DFT results

* RbCu₃SSe (P3m1): HSE cell volume per atom 28 Å3/atom
* Mg₂NiCu₃ (R-3m): r²SCAN cell volume per atom 14 Å3/atom
* Au2BrI (P42cm): r²SCAN+D3(BJ) cell volume per atom 30 Å3/atom
* hexagonal hafnium diboride, biaxially strained by +0.75% in the (10-10) plane: GGA-PBEsol (remark: without LO-TO splitting) highest-frequency Γ mode without LO–TO splitting 830 1/cm
* Si5C (P3m1), on the lattice of Ge5C: r²SCAN average nearest-neighbour interatomic distance 2.211 Å, Si-site bond distance averaged over the first neighbor shell 2.344 Å
* Sr2MgAlIn2 (Cm), +1.5% uniaxial strain along [010]: PBEsol+D3(BJ) N(E) within ~0.2 eV of EF 0.437 states/eV per atom
* LaIr₂B₂N (I4/mmm), +1.6% [001] uniaxial strain: SCAN+rVV10 N(E) within ~0.2 eV of EF 0.185 states/eV per atom, energy relative to the unstrained structure 2.901 meV/atom, σ_uniaxial (tensile > 0) 4.412 GPa
* NaAgNb₆O₁₆ (C2): r²SCAN+D3(BJ)-ATM ⟨ε∞⟩ 5.405, directionally averaged long-wavelength refractive index 2.325
* SrAl₂As₂ (P6₃/mmc): r²SCAN enthalpy of formation -0.8 eV/atom
* TiTa₂W₃ (P4/mmm): HSE N(E) within ~0.2 eV of EF 0.845 states/eV per atom
* MgYCo₄ (F-43m): GGA-PBEsol bulk modulus B0 138 GPa
* EuAgSF (P4/nmm): HSE (remark: doubtful) calculated VBM–CBM gap 1.1 eV